Calculated properties

When a (001) slab of ZrCoSi (space group Pnma) (Zr termination above Si) is calculated with r2SCAN meta-GGA, the tensile surface stress averaged over directions is 0.5 N/m. When a (110) slab of SrPt<sub>4</sub>Ag (space group F-43m) (half a plane of Pt termination above SrPt<sub>2</sub>Ag) is calculated with r2SCAN meta-GGA, the tensile surface stress averaged over directions is 1.0 N/m. We ran r2SCAN meta-GGA on the (101) surface plane of double perovskite SFMO (space group I4/m) (half a plane of Fe termination above O) and found that its tensile surface stress averaged over directions is -1.6 N/m. When a (101) slab of Eu<sub>2</sub>In (space group Pnma) (Eu termination above In and 2 Eu) is calculated with r2SCAN meta-GGA, the tensile surface stress averaged over directions is 0.2 N/m.